According to vdW-DF-C09, Ca3SeSiC2 [Cmmm] has a highest zone-center phonon frequency of the computed cell of 1087 cm^-1. At the HISS+SOC level, WMoSi [Pmmn] shows a computed band gap of 0.0 eV. According to HSE06, KTlRb2H4 [Cmmm] has a computed minimum direct band gap of 2.930 eV. At the vdW-DF3-opt2 level, ZnPdYGe2 [I-4m2] (remark: doubtful: it includes the strain energy of another functional's geometry) shows a formation enthalpy of -0.7 eV per atom. According to mBEEF, Pt10RhIr [I4/mmm] (biaxial ε_∥ = -1.5%, (001) plane) has a computed band gap of 0.0 eV. At the r2SCAN level, AlScCdSe3Te [P1] shows a static dielectric constant of 9. According to LDA, CsSnF2Br [Cm] (-0.75% uniaxial strain along [010]) has a computed minimum direct band gap of 2.852 eV. According to AM05, Ta2Se5 [C2/c] (remark: doubtful: it includes the strain energy of another functional's geometry) has a formation enthalpy of -0.5 eV per atom. At the HSE06+D3 level, Sr2SI2 [R-3m] shows a V/N of 38 Å³ per atom. At the RPA@r2SCAN level, Al2RuTi [F-43m] shows a formation enthalpy of -0.6 eV per atom. At the PET-MAD-S 1.6 (machine-learned potential) level, Cu2HgSnS2Te2 [Fmm2] shows a formation enthalpy of -0.3 eV per atom. According to HSE06, AgInGeO4 [I-4] has a computed band gap of 2.4 eV. According to HSE06, MgCu2SiSeTe3 [Cm] (+0.75% biaxial strain in the (001) plane) (remark: without LO-TO splitting) has a maximum zone-center phonon frequency (no LO-TO splitting) of 383 cm^-1. According to MS1, Al3Rh2Ru [P4/mmm] has an electronic density of states near the Fermi level (within about 0.2 eV) of 0.248 states/eV per atom. According to PBEsol, GaLiRbCsH6 [P3m1] has a Θ_D (elastic) of 276.4 K. At the r2SCAN level, Zr4Ti3HfN2 [Fmmm] shows a formation enthalpy of -0.8 eV per atom.